DFT results

formula	symmetry	method	magnetic moment [μ_B/atom]
Al₃₂Si₁₆Te₁₅S	P4̄	HSEsol	0.00
Y3Co2Si7	Cmmm	DFT (r2SCAN)	0.00
zirconium(IV) oxide	Pca2₁	SCAN	0.00
NaMn2O4	P-1	r2SCAN+U	0.00
Zn15BeO16	Cm	DFT (LDA)	0.00
Ca₅Al₂Si₃O₁₄	P1	DFT (r2SCAN)	0.00
lithium zinc orthogermanate	Pc	hybrid DFT (HSE06)	0.00
CrBe₇Sn₈Sb₁₆	I4̄	HSEsol	0.13